DFT results

We ran the study of a defect in HSE06 (with r2SCAN's lattice and size correction) on a nitrogen vacancy defect in Li4MgZn3N4 (lithium magnesium zinc nitride) [P-43m] and found that its depth of the deepest anion vacancy level from the nearest band edge (HSE06) is 0.42 eV.
When N vacancy in LiZnN [F-43m] is calculated with the study of a defect in HSE06 (with r2SCAN's lattice and size correction), the depth of the deepest anion vacancy level from the nearest band edge (HSE06) is 0.30 eV.
We ran a hydrogen-like model (on r2SCAN+rVV10's band mass) on a selenium vacancy defect in Hg2CdSe3 (mercury cadmium selenide) [Cc] (remark: a hydrogen-like estimate) and found that its depth of the deepest anion vacancy level from the nearest band edge (HSE06) is 0.01 eV and its depth of the defect donor level from the conduction band edge (HSE06 hybrid functional) is 0.00 eV.